First-principles data

- (32-51) twin boundary in A3 Zr: RPBE (remark: the same calculation in r2SCAN missed its lab check; may depend on the cell's size) grain boundary energy 0.595 J/m²